formula  symmetry  method  remark  result
NpPd2Ge2  P4/nmm  r²SCAN  -  density 10.53 g/cm³; cohesive energy 4.73 eV/atom
EuGeLi2S4  I-42m, No. 121  r²SCAN+rVV10  the magnetic order is undecided  largest atomic moment 6.86 μB; magnetisation 0.00 T; lead of parallel spins over the best other order 0.0 meV per magnetic atom
CsO3TiTl  P2_1, No. 4  HSEsol  -  energy of formation -2.21 eV per atom
ordered WTe1.5Se0.5  Pmn2_1, No. 31  r²SCAN+rVV10  -  net moment 0.00 μB per atom
CrO4Sb  Cmmm, No. 65  r²SCAN  -  largest atomic moment 2.40 μB; magnetisation 0.00 T; lead of parallel spins over the best other order -5 meV per magnetic atom
Cs4TlBr5  C2/m  r²SCAN+rVV10  -  density 5.09 g/cm³; energy above competing phases 13 meV/atom; cohesive energy 3.11 eV/atom
Ba5Se4  I4/m, No. 87  r²SCAN+rVV10  -  density 4.66 g/cm³; energy above competing phases 42 meV/atom; cohesive energy 4.52 eV/atom; states at Fermi level 0.48 per eV per atom
Fe2UO6  P-31m  r²SCAN+U  -  density 7.12 g/cm³; energy above competing phases 22 meV/atom